First-principles data

formula; case; theory; remark; result
α-cristobalite SiO2(101) surface with 4.9 single silanols/nm²; etch step (*O)3Si(CH3) + HF(g) + H2O(g) → (*O)2SiF(CH3) + *OH + H2O(g) (HF breaking the Si-O back bond, with H2O as the proton's relay), computational cell spanning 1.63 nm² in the surface plane; transition-state theory on HSE06-D3(BJ)//r2SCAN+rVV10 with a ωB97M-V cluster correction; "r2SCAN+rVV10 missed its lab check on barriers; the products lie above the transition state"; "log10 of the rate constant of crossing the barrier in s⁻¹ (from the adsorbed state, 25 °C) -15.0; log10 of the rate constant of crossing the barrier in s⁻¹ (from the adsorbed state, 250 °C) -3.2; log10 of the rate constant of crossing the barrier in s⁻¹ (from the adsorbed state, 600 °C) 3.1"
otherwise H-covered Si0.5Ge0.5(001)-2×1; reaction SiH2Cl2(g) → SiH2Cl* + Cl* (dissociative adsorption) at the two atoms of one dimer (bare Si and bare Si), 2.46 nm² cell; transition-state theory on r2SCAN+rVV10; "this method missed its lab check on barriers; one random arrangement of the alloy"; "log10 of the rate constant of crossing the barrier in s⁻¹ (from the adsorbed state, 800 °C) 11.2; log10 of the rate constant of crossing the barrier in s⁻¹ (from the adsorbed state, 1000 °C) 11.3"
Si(111), with one F on each top Si atom; "etch step (*Si)SiF3 + *Si-F → *Si + *Si + SiF4(g) (SiF4 leaving, with a neighbour's F; once the site has reacted with 2 F2), 1.15 nm² cell"; transition-state theory on r2SCAN+rVV10; "this method missed its lab check on barriers; an adsorbed atom starts beneath the surface"; "log10 of the rate constant of crossing the barrier in s⁻¹ (25 °C) -3.7; log10 of the rate constant of crossing the barrier in s⁻¹ (250 °C) 3.6; log10 of the rate constant of crossing the barrier in s⁻¹ (600 °C) 7.5"
H-covered GaN(0001), strained by −3.0% in its plane; reaction H* + H* → H2(g) (recombinative desorption) at two neighbouring top atoms (Ga-H and Ga-H), three-quarters of the surface atoms H-terminated, A = 0.99 nm² per cell; transition-state theory on ωB97M-V//r2SCAN+rVV10; r2SCAN+rVV10 missed its lab check on barriers; "log10 of the rate constant of crossing the barrier in s⁻¹ (700 °C) -0.7; log10 of the rate constant of crossing the barrier in s⁻¹ (900 °C) 1.9; log10 of the rate constant of crossing the barrier in s⁻¹ (1100 °C) 3.7"